Computed values

| compound | symmetry | functional | specific heat capacity at constant volume c_V (T = 298 K) [J/(g K)] |
|---|---|---|---|
| LaCrO4 | I41/amd | r²SCAN+U | 0.449 |
| SnMn₂Sr₂O₈ | C2/m | r²SCAN+U | 0.464 |
| NaErO2 | R-3m | r²SCAN | 0.378 |
| ZnSr₂SbP | P2₁/m | r²SCAN+rVV10 | 0.302 |
| NiMgCaF₆ | P-31c | r²SCAN+U | 0.793 |
| cesium monofluorophosphate (Cs₂PO₃F) | Pnma | r²SCAN | 0.368 |
| VAgCaO₄ | Pnma | r²SCAN | 0.521 |
| Cs3MnI5 | I4/mcm | r²SCAN+U+rVV10 | 0.204 |
| alpha-cobalt pyrophosphate | - | r²SCAN+U | 0.618 |
| Ga₂CuAsTe₂ | I-4m2 | r²SCAN+rVV10 | 0.267 |
| monoclinic yttrium oxyhydroxide | - | r²SCAN | 0.578 |
| ordered Ga₀.₅Al₀.₅CrO₃ | R3 | r²SCAN+U | 0.583 |
| ordered Hg₀.₅Cd₀.₅Te | I-42d | r²SCAN+rVV10 | 0.172 |
| Fr2LiCeBr6 | Fm-3m | r²SCAN+U | 0.228 |
| PtCdSr₃O₆ | R-3c | r²SCAN | 0.344 |
| Sr₃Ge₂B₆O₁₆ | P-1 | r²SCAN | 0.555 |